Calculated properties

| crystal | space group | system | theory | remark | top optical phonon [cm-1] |
|---|---|---|---|---|---|
| tetragonal SbGaO<sub>2</sub>S | P4mm | - | DFT-PBEsol | without LO-TO splitting | 525 |
| orthorhombic Mg<sub>2</sub>HfO<sub>4</sub> | Pbam | - | DFT-r2SCAN | without LO-TO splitting | 737 |
| monoclinic CuZnInSe<sub>3</sub> | Cm | - | DFT-PBEsol | without LO-TO splitting | 226 |
| La2Zn2AsSbO2 | P4mm | +0.8% biaxial strain in the (001) plane | GAM | without LO-TO splitting | 365 |
| trigonal Sn<sub>3</sub>WS<sub>6</sub>Se<sub>2</sub> | P3m1 | - | rVV10 | without LO-TO splitting | 339 |
| trigonal HfPtSSe<sub>3</sub> | P3m1 | biaxial ε<sub>∥</sub> = +1.5%, (0001) plane | r2SCAN+D3(BJ) | without LO-TO splitting | 298 |
| tetragonal FeCo<sub>2</sub>Sn<sub>4</sub> | I4/mmm | - | DFT-r2SCAN | doubtful; without LO-TO splitting | 224 |
| CdHgSeTe | R3m | +3% biaxial strain in the (0001) plane | GAM | without LO-TO splitting | 144 |
| monoclinic Au<sub>2</sub>ZnSiS<sub>2</sub>Te<sub>2</sub> | C2 | - | DFT-HSE06 | without LO-TO splitting | 546 |
| Pt6In2N | Fm-3m | - | PET-OMat-S (machine-learned potential) | without LO-TO splitting | 350 |
| trigonal Mg<sub>3</sub>ZnSi<sub>2</sub>O<sub>8</sub> | P-3m1 | - | PET-OMat-S+D3(BJ) (machine-learned potential) | without LO-TO splitting | 965 |
| rhombohedral In<sub>6</sub>TeS<sub>12</sub> | R-3 | - | PET-OMat-S (machine-learned potential) | doubtful: it relaxed to a cell whose proportions differ from the given one's by over 8%; without LO-TO splitting | 299 |